Calculated properties

Calculations on WRu₆Si (P6̄m2) with r2SCAN yield a spin polarisation of the current, negative for the minority spin of -10 %, a lowest plasma frequency of any direction of 3.17 eV, a highest plasma frequency of any direction of 3.61 eV, a resistivity times mean free path of 14.5 10⁻¹⁶ Ω m², a resistivity times mean free path, along the best axis of 12.5 10⁻¹⁶ Ω m² and a resistivity times mean free path, along the worst axis of 15.8 10⁻¹⁶ Ω m².

Calculations on L12 ScIr3 (Pm-3m) with r2SCAN yield a spin polarisation of the current, negative for the minority spin of 0.00 %, a lowest plasma frequency of any direction of 6.22 eV, a highest plasma frequency of any direction of 6.22 eV, a resistivity times mean free path of 6.4 10⁻¹⁶ Ω m², a resistivity times mean free path, along the best axis of 6.4 10⁻¹⁶ Ω m² and a resistivity times mean free path, along the worst axis of 6.4 10⁻¹⁶ Ω m².

Calculations on Co2TaGa (Fm-3m) with r2SCAN yield a spin polarisation of the current, negative for the minority spin of 100 %, a lowest plasma frequency of any direction of 3.27 eV, a highest plasma frequency of any direction of 3.27 eV, a resistivity times mean free path of 25.1 10⁻¹⁶ Ω m², a resistivity times mean free path, along the best axis of 25.1 10⁻¹⁶ Ω m² and a resistivity times mean free path, along the worst axis of 25.1 10⁻¹⁶ Ω m².

Calculations on Co₂TaAl (P4/mmm) with r2SCAN yield a spin polarisation of the current, negative for the minority spin of 84 %, a lowest plasma frequency of any direction of 3.63 eV, a highest plasma frequency of any direction of 4.32 eV, a resistivity times mean free path of 16.1 10⁻¹⁶ Ω m², a resistivity times mean free path, along the best axis of 13.3 10⁻¹⁶ Ω m² and a resistivity times mean free path, along the worst axis of 17.9 10⁻¹⁶ Ω m².

Calculations on Zr₃Ni₆Si₂ (Im3̄m) with r2SCAN yield a spin polarisation of the current, negative for the minority spin of -9 %, a lowest plasma frequency of any direction of 2.28 eV, a highest plasma frequency of any direction of 2.28 eV, a resistivity times mean free path of 19.6 10⁻¹⁶ Ω m², a resistivity times mean free path, along the best axis of 19.6 10⁻¹⁶ Ω m² and a resistivity times mean free path, along the worst axis of 19.6 10⁻¹⁶ Ω m².

Calculations on delta-Ni₂Si with r2SCAN yield a spin polarisation of the current, negative for the minority spin of 0.00 %, a lowest plasma frequency of any direction of 4.22 eV, a highest plasma frequency of any direction of 4.54 eV, a resistivity times mean free path of 11.6 10⁻¹⁶ Ω m², a resistivity times mean free path, along the best axis of 10.7 10⁻¹⁶ Ω m² and a resistivity times mean free path, along the worst axis of 12.7 10⁻¹⁶ Ω m².

With r2SCAN, we obtain for Mn₅Co₆Si (Immm) a spin polarisation of the current, negative for the minority spin of 100 %, a lowest plasma frequency of any direction of 2.47 eV, a highest plasma frequency of any direction of 2.65 eV, a resistivity times mean free path of 20.0 10⁻¹⁶ Ω m², a resistivity times mean free path, along the best axis of 18.8 10⁻¹⁶ Ω m² and a resistivity times mean free path, along the worst axis of 21.8 10⁻¹⁶ Ω m².

Calculations on Ru₂TaSi (Fm3̄m) with r2SCAN yield a spin polarisation of the current, negative for the minority spin of 44 %.

With r2SCAN, we obtain for Ta₂IrAl₃ (P4/mmm) a spin polarisation of the current, negative for the minority spin of 0.00 %, a lowest plasma frequency of any direction of 4.17 eV, a highest plasma frequency of any direction of 4.82 eV, a resistivity times mean free path of 17.0 10⁻¹⁶ Ω m², a resistivity times mean free path, along the best axis of 15.1 10⁻¹⁶ Ω m² and a resistivity times mean free path, along the worst axis of 18.1 10⁻¹⁶ Ω m².

Calculations on TaFeAl (Imma) with r2SCAN yield a spin polarisation of the current, negative for the minority spin of 0.00 %, a lowest plasma frequency of any direction of 1.78 eV, a highest plasma frequency of any direction of 2.07 eV, a resistivity times mean free path of 32.0 10⁻¹⁶ Ω m², a resistivity times mean free path, along the best axis of 27.5 10⁻¹⁶ Ω m² and a resistivity times mean free path, along the worst axis of 36.3 10⁻¹⁶ Ω m².

With r2SCAN, we obtain for RhAl (Pnma) a spin polarisation of the current, negative for the minority spin of 0.00 %, a lowest plasma frequency of any direction of 4.75 eV, a highest plasma frequency of any direction of 5.90 eV, a resistivity times mean free path of 12.1 10⁻¹⁶ Ω m², a resistivity times mean free path, along the best axis of 9.5 10⁻¹⁶ Ω m² and a resistivity times mean free path, along the worst axis of 14.4 10⁻¹⁶ Ω m².

Calculations on LaNi₂Al₃ (Cmcm) with r2SCAN yield a spin polarisation of the current, negative for the minority spin of 0.00 %, a lowest plasma frequency of any direction of 2.89 eV, a highest plasma frequency of any direction of 3.76 eV, a resistivity times mean free path of 20.7 10⁻¹⁶ Ω m², a resistivity times mean free path, along the best axis of 15.9 10⁻¹⁶ Ω m² and a resistivity times mean free path, along the worst axis of 25.0 10⁻¹⁶ Ω m².

With r2SCAN, we obtain for Ta2Co3Ge (P63/mmc) a spin polarisation of the current, negative for the minority spin of 0.00 %, a lowest plasma frequency of any direction of 1.99 eV, a highest plasma frequency of any direction of 2.20 eV, a resistivity times mean free path of 18.8 10⁻¹⁶ Ω m², a resistivity times mean free path, along the best axis of 18.1 10⁻¹⁶ Ω m² and a resistivity times mean free path, along the worst axis of 20.4 10⁻¹⁶ Ω m².

Calculations on WCoSi (Pnma) with r2SCAN yield a spin polarisation of the current, negative for the minority spin of 0.00 %, a lowest plasma frequency of any direction of 1.94 eV, a highest plasma frequency of any direction of 2.19 eV, a resistivity times mean free path of 25.7 10⁻¹⁶ Ω m², a resistivity times mean free path, along the best axis of 24.0 10⁻¹⁶ Ω m² and a resistivity times mean free path, along the worst axis of 29.8 10⁻¹⁶ Ω m².

With r2SCAN, we obtain for MoOs3Al2 (P-3m1) a spin polarisation of the current, negative for the minority spin of 0.00 %, a lowest plasma frequency of any direction of 1.89 eV, a highest plasma frequency of any direction of 1.91 eV, a resistivity times mean free path of 47.4 10⁻¹⁶ Ω m², a resistivity times mean free path, along the best axis of 47.1 10⁻¹⁶ Ω m² and a resistivity times mean free path, along the worst axis of 48.2 10⁻¹⁶ Ω m².

Calculations on B2 ScAl (Pm3̄m) with r2SCAN yield a spin polarisation of the current, negative for the minority spin of 0.00 %, a lowest plasma frequency of any direction of 3.67 eV, a highest plasma frequency of any direction of 3.67 eV, a resistivity times mean free path of 19.6 10⁻¹⁶ Ω m², a resistivity times mean free path, along the best axis of 19.6 10⁻¹⁶ Ω m² and a resistivity times mean free path, along the worst axis of 19.6 10⁻¹⁶ Ω m².

Calculations on W3MoAl8 (C222) with r2SCAN yield a spin polarisation of the current, negative for the minority spin of 0.00 %, a lowest plasma frequency of any direction of 3.22 eV, a highest plasma frequency of any direction of 3.55 eV, a resistivity times mean free path of 18.2 10⁻¹⁶ Ω m², a resistivity times mean free path, along the best axis of 17.0 10⁻¹⁶ Ω m² and a resistivity times mean free path, along the worst axis of 20.1 10⁻¹⁶ Ω m².

Calculations on BaAl4 (Imma) with r2SCAN yield a spin polarisation of the current, negative for the minority spin of 0.00 %, a lowest plasma frequency of any direction of 3.09 eV, a highest plasma frequency of any direction of 5.19 eV, a resistivity times mean free path of 20.9 10⁻¹⁶ Ω m², a resistivity times mean free path, along the best axis of 14.1 10⁻¹⁶ Ω m² and a resistivity times mean free path, along the worst axis of 30.1 10⁻¹⁶ Ω m².

With r2SCAN, we obtain for NiSi (Pmmn) a spin polarisation of the current, negative for the minority spin of 0.00 %, a lowest plasma frequency of any direction of 4.79 eV, a highest plasma frequency of any direction of 5.40 eV, a resistivity times mean free path of 13.6 10⁻¹⁶ Ω m², a resistivity times mean free path, along the best axis of 11.1 10⁻¹⁶ Ω m² and a resistivity times mean free path, along the worst axis of 16.1 10⁻¹⁶ Ω m².

With r2SCAN, we obtain for Th₃ZrNi₄ (Pmm2) a spin polarisation of the current, negative for the minority spin of 0.00 %, a lowest plasma frequency of any direction of 2.61 eV, a highest plasma frequency of any direction of 3.87 eV, a resistivity times mean free path of 17.3 10⁻¹⁶ Ω m², a resistivity times mean free path, along the best axis of 12.4 10⁻¹⁶ Ω m² and a resistivity times mean free path, along the worst axis of 25.1 10⁻¹⁶ Ω m².

Calculations on ScTi₂W₂NiCu₃ (I4mm) with r2SCAN yield a spin polarisation of the current, negative for the minority spin of 0.00 %, a lowest plasma frequency of any direction of 2.28 eV, a highest plasma frequency of any direction of 4.03 eV, a resistivity times mean free path of 14.2 10⁻¹⁶ Ω m², a resistivity times mean free path, along the best axis of 11.2 10⁻¹⁶ Ω m² and a resistivity times mean free path, along the worst axis of 30.5 10⁻¹⁶ Ω m².

Calculations on HfNiSi (Pnma) with r2SCAN yield a spin polarisation of the current, negative for the minority spin of 0.00 %, a lowest plasma frequency of any direction of 1.02 eV, a highest plasma frequency of any direction of 1.22 eV, a resistivity times mean free path of 116.4 10⁻¹⁶ Ω m², a resistivity times mean free path, along the best axis of 96.1 10⁻¹⁶ Ω m² and a resistivity times mean free path, along the worst axis of 140.2 10⁻¹⁶ Ω m².

With r2SCAN, we obtain for TiCoRu₂Al₂ (P3m1) a spin polarisation of the current, negative for the minority spin of 0.00 %, a lowest plasma frequency of any direction of 3.10 eV, a highest plasma frequency of any direction of 3.74 eV, a resistivity times mean free path of 17.0 10⁻¹⁶ Ω m², a resistivity times mean free path, along the best axis of 15.4 10⁻¹⁶ Ω m² and a resistivity times mean free path, along the worst axis of 21.4 10⁻¹⁶ Ω m².

Calculations on WRe₂Rh₃ (P2/c) with r2SCAN yield a spin polarisation of the current, negative for the minority spin of 0.00 %, a lowest plasma frequency of any direction of 4.74 eV, a highest plasma frequency of any direction of 5.83 eV, a resistivity times mean free path of 10.2 10⁻¹⁶ Ω m², a resistivity times mean free path, along the best axis of 8.8 10⁻¹⁶ Ω m² and a resistivity times mean free path, along the worst axis of 13.5 10⁻¹⁶ Ω m².